Within r2SCAN meta-GGA, In4PAsSb2 (R3m) is found to have an energy of formation of -0.27 eV/atom. Within MACE-MPA-0 (machine-learned potential), Tl8PdNi3 (Pm-3m, No. 221) is found to have an energy of formation of 0.14 eV/atom. ScNb4Cu (P4/mmm) was studied in MS0, where its energy of formation equals 0.14 eV/atom. Within PET-OMat-S (machine-learned potential), Sn2Co2Ni (P-6m2, No. 187) (remark: not the ground state) is found to have an energy of formation of -0.01 eV/atom. TiPdNiAl (F-43m) was studied in RPA@r²SCAN, where its energy of formation equals -0.65 eV/atom. Within HSE06 hybrid DFT, AlInNbHf (P4mm, No. 99) is found to have an energy of formation of -0.26 eV/atom. InCuGe2O6 (R3, No. 146) was studied in GGA-PBEsol, where its energy of formation equals -1.34 eV/atom. Within PET-OMAD-S (machine-learned potential), ZrVSi (P4/nmm) is found to have an energy of formation of -0.81 eV/atom. Within HSE06 hybrid DFT, NbAl5 (Cm) (remark: doubtful: it includes the strain energy of another functional's geometry) is found to have an energy of formation of -0.19 eV/atom. InLi5F8 (I-4m2, No. 119) was studied in SevenNet-0 (machine-learned potential), where its energy of formation equals -2.77 eV/atom. Within r²SCAN+rVV10+SOC, bismuth selenochloride (Pmmn, No. 59) is found to have an energy of formation of -0.64 eV/atom. Within r2SCAN meta-GGA, Ba3SeO6 (R-3, No. 148) is found to have an energy of formation of -2.23 eV/atom. Within MACE-MPA-0+D3(BJ) (machine-learned potential), GaYSe3 (R3m, No. 160) is found to have an energy of formation of -1.22 eV/atom. MgS2 (Pa-3) was studied in GGA-PBEsol, where its energy of formation equals -1.00 eV/atom. Within SevenNet-0 (machine-learned potential), SbTeO (I4/mmm) (remark: doubtful: it relaxed to a cell whose proportions differ from the given one's by over 8%) is found to have an energy of formation of -0.65 eV/atom. AlRu4Ti3 (R-3m, No. 166) was studied in HSE06 hybrid DFT (remark: doubtful: it includes the strain energy of another functional's geometry), where its energy of formation equals -1.03 eV/atom.